DFT results

We ran rSCAN on ordered Si₀.₁₂₅Ge₀.₈₇₅ in Cm and found that its theoretical minimum direct energy gap is 0.209 eV.
When a 2D form of zirconium(II) chloride is calculated with LDA, the formation energy is -1.95 eV per atom.
When cubic strontium difluoride is calculated with LDA (remark: doubtful), the hole effective mass mh* harmonically averaged over directions is 2.011 m0.
When BaCdSn₂ in Amm2 is calculated with PET-MAD-S 1.6 (machine-learned potential) (remark: without LO-TO splitting), the highest phonon wavenumber at q = 0 (without LO–TO splitting) is 160 cm⁻¹.
When β-H₂CdO₂ (-0.8% (0001) biaxial strain) is calculated with PET-OMAD-S+D3(BJ) (machine-learned potential), the strain energy Es is 0.520 meV atom⁻¹ and the average of the two in-plane principal stresses (tension taken as positive) is -1.126 GPa.
We ran RPBE on iron digermanide in Fmmm (under biaxial strain of +2% in the (110) plane, other dimensions fixed) and found that its net magnetic moment μ is 0.00 μB/atom.
When LuScSi₂O₇ in C2 (uniaxial [100] strain of -0.75%) is calculated with SevenNet-l3i5 (machine-learned potential), the atomic volume is 12.2 A^3/atom.
When 1T-hafnium(IV) sulfide in P-3m1 (under uniaxial strain of +2% in the [1-100] direction, other dimensions fixed) is calculated with PBE+D3(BJ) (remark: doubtful), the average electron effective mass is 0.57 m0.